Simulation summary

Within r2SCAN+rVV10, the (001) surface plane of FeSi-type PtAl (film thickness 9.7 Å) is found to have an electronic density of states near the Fermi level (within about 0.2 eV) of 0.276 states/eV per atom.
The point defect S_As (site 1 of 4) in Ga2AlBAs4 in Cm, #8 (substituted fraction x = 1/36) was studied in PBEsol (remark: doubtful), where its substitutional energy equals -0.30 eV.
Within rVV10, Ge2SbSe3 in P2_1/m, #11 is found to have an electronic density of states near the Fermi level (within about 0.4 eV) of 0.234 states/eV per atom, a VRH shear modulus G of 10.69 GPa, an E_VRH of 27.87 GPa and a Poisson's ratio (Voigt–Reuss–Hill average) of 0.303.
Within PBEsol, the (11-20) surface plane of CsIF6 in R-3, #148 (film thickness 12.2 Å) is found to have an ionization potential of 7.62 eV.
Within HSE06, P substituting for Se (next to 3 Sn) in a sheet of Sn3TeSe8 (1 in 24) is found to have a WF of 5.93 eV.
Within MACE-MPA-0 (machine-learned potential), Mn3Cr7FeSi5 in R3m is found to have a formation energy per atom of -0.22 eV atom⁻¹.
BaMo3Se3 in P6_3/m, #176 was studied in PET-MAD-S 1.6 (machine-learned potential), where its formation energy per atom equals -1.01 eV atom⁻¹.
Within PET-OMat-S (machine-learned potential), BaCaLa in P4/nmm, #129 is found to have a formation energy per atom of 0.05 eV atom⁻¹.
Within PBEsol, the point defect Y_La (q = 0) (site 1 of 3) in La5Y3Sb8 in R-3m, #166 (32-atom supercell, referenced to the pure elements) is found to have a formation enthalpy of 0.01 eV.
The point defect v_Ru (q = 0) in Zr4RuPd in P4/mmm, #123 (24-atom supercell, referenced to the pure elements) was studied in SevenNet-0 (machine-learned potential), where its formation enthalpy equals 2.04 eV.
Within PBEsol+U, H4Mn2P2SO9 in P1, #1 (well-separated dopants) (remark: not the ground state) is found to have a net spin magnetization integrated over the cell of 16 Bohr magnetons and a largest atomic spin magnetic moment of 3.971 Bohr magnetons.
Within PBEsol, the point defect Co_Al (q = 0) (site 5 of 5) in CoPtNi3Al5 in P4mm, #99 (40-atom supercell, referenced to the pure elements) is found to have a formation enthalpy of 1.67 eV.
Ba2SnO4 in Ama2 was studied in r2SCAN, where its calculated band-gap energy equals 2.87 eV.
Within PET-OMat-S (machine-learned potential), the (110) surface plane of MgVCo2 in P4/mmm, #123 (film thickness 8.1 Å) is found to have a specific surface energy of 1.89 J m⁻².
Within r2SCAN, the point defect Ta_W (6-fold site) in HfW2 in P6_3/mmc, #194 (substituted fraction x = 1/24) is found to have a unit-cell edge length a of 5.399 Å, a c-axis lattice parameter of 8.685 Å, an average nearest-neighbor distance at the 6-coordinate dopant site of 2.715 Å and a volume change per atom of 0.381 %.
Within r2SCAN, the (10-10) surface plane of V2WB6 in P6/mmm, #191 (film thickness 4.5 Å) (remark: doubtful) is found to have an electronic density of states near the Fermi level (within about 0.2 eV) of 0.312 states/eV per atom.